According to r²SCAN+U, KZnFeF6 (Imma) has a formation energy of -2.73 eV per atom. At the r2SCAN level, orthorhombic Ga<sub>9</sub>La<sub>4</sub>Ge (Amm2) shows a formation energy of -0.76 eV per atom. At the r2SCAN level, monoclinic barium tetrafluoroborate (C2/m) shows a formation energy of -3.50 eV per atom. At the PBE level, triclinic MoCl<sub>3</sub>·H<sub>2</sub>O (P-1) shows a formation energy of -0.94 eV per atom. At the r2SCAN level, trigonal Ni<sub>2</sub>CoH<sub>2</sub> (P-3m1) shows a formation energy of 0.07 eV per atom. At the HSE06 level, tetragonal NaRbS (P4/nmm) shows a formation energy of -1.16 eV per atom. At the r2SCAN level, orthorhombic MnSrO<sub>2</sub> (Cmcm) shows a formation energy of -2.44 eV per atom. According to r2SCAN, tetragonal Al<sub>2</sub>BaGe<sub>4</sub> (I4/mmm) has a formation energy of -0.27 eV per atom.